DFT-PBEsol gives cubic Ba1 Hg1 K1 Sb1 (F-43m) a hole conductivity effective mass (directional harmonic mean) of 0.393 m₀.
rMS-RPBEl gives Ge_In (next to 5 Te) in monoclinic ordered In2S0.5SeTe1.5 (Cm) (1/12 substitution) (remark: doubtful: the cells may differ in a second way, such as a distortion that only some of them made, so their differences needn't come from the stated change) an electronic density of states near the Fermi level (within about 0.4 eV) of 0.276 states/eV per atom.
v2-sregTM gives monoclinic C5 Ti3 V2 (010) (C2/m) (6.3-Å-thick slab) an electronic density of states near the Fermi level (within about 0.2 eV) of 0.305 states/eV per atom.
WC gives neutral Zr_i in tetragonal Zn3 Zr2 (P4/mbm) (30 atoms/cell) an electronic density of states near the Fermi level (within about 0.4 eV) of 0.672 states/eV per atom.
DFT (LDA) gives a thin (110)-oriented layer of Pd1 Pt1 Sc1 Zr1 (thickness ~9 Å, Ni replacing the outermost Pd atoms) an E_vac − E_F of 3.25 eV.
DFT-r2SCAN gives Co substituting for Zn in TaNiCuZn (F-43m) (1 in 8) a lattice constant a of 5.938 Å, an avg. dopant–NN distance (8 neighbors) of 2.601 Å and a relative variation of the volume per atom of -0.371 %.
DFT-HSE06 predicts that a neutral Te vacancy (site 3 of 3) in Mg2Cd2SeTe3 (R3m) (32-atom cell) has a calculated largest energy gap near the Fermi level of 1.309 eV and a calculated highest occupied to lowest unoccupied eigenvalue gap of 1.309 eV.
DFT-PBEsol gives BaCu2In (R-3m) a bulk modulus K of 50 GPa.
DFT-PBEsol predicts that orthorhombic In3 Sr2 (100) (Fdd2) (8.5-Å-thick slab) has an E_vac − E_F of 2.88 eV.
r²SCAN+D3(BJ)-ATM gives monoclinic O7 P2 Sr2 (110) (C2/m) (17.0-Å-thick slab) an E_vac − E_CBM of 0.68 eV.
SOGGA gives neutral V_Ge (5-fold site) in tetragonal ordered LaRh2Ge1.5Si0.5 (P-4m2) (30 atoms/cell) an electronic density of states near the Fermi level (within about 0.4 eV) of 0.572 states/eV per atom.
HSE06+D3(BJ) predicts that a neutral H interstitial in TiSn2PtS8 (P2/m) (24-atom cell, from the pure elements) (remark: doubtful: it includes the strain energy of another functional's geometry) has an energy of formation of 0.18 eV.
DFT-PBEsol gives cubic Rh3 V1 (Pm-3m) an electronic density of states near the Fermi level (within about 0.4 eV) of 0.737 states/eV per atom.
DFT-HSE06 predicts that Ge substituting for Si (site 1 of 2) in CaLaAgSi3 (Fmmm) (1 in 12) has an electronic density of states near the Fermi level (within about 0.4 eV) of 0.310 states/eV per atom.
DFT-HSE06 predicts that neutral V_Sr in orthorhombic In6 Mg2 Sr1 (Immm) (vs. pure elements, 36 atoms/cell) (remark: doubtful: it includes the strain energy of another functional's geometry) has an energy of formation of 2.30 eV.
r²SCAN+rVV10 predicts that Co2HfSi2 (I4/mmm) has an electronic density of states near the Fermi level (within about 0.4 eV) of 0.466 states/eV per atom.
rev-vdW-DF2 gives tetragonal Ba4 Br1 Sb1 Te2 (100) (I4/mmm) (6.9-Å-thick slab) an IP of 3.55 eV.
DFT-PBEsol predicts that orthorhombic Ir2 Si1 (100) (Pnma) (10.5-Å-thick slab) has an E_vac − E_F of 5.00 eV.
DFT-r2SCAN gives CaLaPd2P2 (C2/m) an electronic density of states near the Fermi level (within about 0.4 eV) of 0.257 states/eV per atom.
DFT-HSE06 gives cubic Ag1 Al2 Ni1 (Fm-3m) a calculated energy gap of 0.00 eV.
DFT-r2SCAN predicts that Sc4Sn2N (I4/mmm) has a volume per atom of 20.4 A^3/atom.
DFT-r2SCAN gives triclinic H2 I2 O3 Pb3 (P-1) a lattice constant a of 6.028 Å, a b-axis lattice constant of 7.447 Å and a c-axis lattice parameter of 12.37 Å.
DFT-PBEsol predicts that neutral H_i in cubic Pt1 V15 (Pm-3m) (V-rich case, periodic cell with 32 atoms) has an energy of formation of -0.41 eV.
DFT-PBEsol gives rhombohedral Co2 Pd3 (10-11) (R-3m) (6.9-Å-thick slab) a surface energy γ of 2.10 J/m2.